Calculated properties

H$_2$SO$_4$ in No. 15 by r²SCAN+rVV10 => ρ 2.24 g/cm³, decomposition energy (negative if stable) -31 meV per atom, cohesive energy 3.97 eV/atom
ZnIn2Te4 in I-4 by r²SCAN+rVV10 => ρ 5.72 g/cm³, decomposition energy (negative if stable) -17 meV per atom, cohesive energy 2.90 eV/atom [expt.: density = 5.83 g/cm³ (defect chalcopyrite)]
Cs2KAuF6 in P4/mmm by r²SCAN+rVV10 => ρ 5.12 g/cm³, cohesive energy 3.52 eV/atom
TbNiGe$_3$ in No. 65 by r2SCAN => ρ 8.10 g/cm³, decomposition energy (negative if stable) -10 meV per atom, DOS at E$_F$ 0.25 per eV per atom
LiSc$_2$NbC$_2$ in No. 194 by r2SCAN => ρ 3.64 g/cm³, decomposition energy (negative if stable) 55 meV per atom, DOS at E$_F$ 0.56 per eV per atom
tetragonal LuO(OH) by r²SCAN+D4 => ρ 8.82 g/cm³
AgScHf$_2$O$_6$ in No. 10 by r2SCAN => ρ 5.67 g/cm³, decomposition energy (negative if stable) 178 meV per atom, cohesive energy 6.77 eV/atom
USc3S4 in No. 166 by r²SCAN+rVV10 => ρ 5.65 g/cm³, decomposition energy (negative if stable) 17 meV per atom, cohesive energy 5.91 eV/atom, DOS at E$_F$ 0.75 per eV per atom
Ba$_2$Fe$_2$O$_5$ in No. 74 by r²SCAN+U => ρ 5.85 g/cm³
ScTc2Si in Fm-3m by r2SCAN => ρ 7.65 g/cm³, cohesive energy 5.57 eV/atom, DOS at E$_F$ 1.01 per eV per atom
NaSi$_2$BO$_6$ in No. 82 by r2SCAN => ρ 2.63 g/cm³, decomposition energy (negative if stable) 58 meV per atom, cohesive energy 6.12 eV/atom
Sc$_2$S$_3$ in No. 146, no spin by r2SCAN => ρ 2.86 g/cm³, cohesive energy 5.51 eV/atom [expt.: Sc2S3 (Fddd): density = 2.89 g/cm³ (pycnometer), cohesive energy = 5.71 eV per atom (heats of formation)]